Computed values

CuMg4Ni2O8 (P-1, No. 2)
functional: r²SCAN
ρ_calc: 4.66 g/cc
decomposition energy ΔE_d (compound minus competing phases): 36 meV atom⁻¹
cohesive energy: 4.88 eV atom⁻¹

LiFeSe2 (I-42d)
functional: r2SCAN+rVV10
ρ_calc: 4.05 g/cc
cohesive energy: 3.75 eV atom⁻¹

(H3O)2NaAl3F12 (P6_3/mmc, No. 194)
functional: r2SCAN+rVV10
ρ_calc: 2.49 g/cc
decomposition energy ΔE_d (compound minus competing phases): 9 meV atom⁻¹
cohesive energy: 4.55 eV atom⁻¹

SrFe2Si2O8 (P1, No. 1)
functional: r2SCAN+U
ρ_calc: 3.61 g/cc

TaReFe2B2 (Pmn2_1, No. 31)
functional: r²SCAN
ρ_calc: 13.05 g/cc
cohesive energy: 6.61 eV atom⁻¹
DOS(E_F): 0.541 per eV per atom

Ca2MnAs2 (Cmc2_1, No. 36)
functional: r²SCAN
ρ_calc: 3.88 g/cc
cohesive energy: 3.80 eV atom⁻¹

Mg2Ti2NbN5 (I4_1/a, No. 88)
functional: r²SCAN
ρ_calc: 5.18 g/cc
decomposition energy ΔE_d (compound minus competing phases): 55 meV atom⁻¹
cohesive energy: 5.82 eV atom⁻¹
DOS(E_F): 0.30 per eV per atom

BeIn2S4 (I-42m)
functional: r²SCAN
ρ_calc: 3.81 g/cc
cohesive energy: 3.79 eV atom⁻¹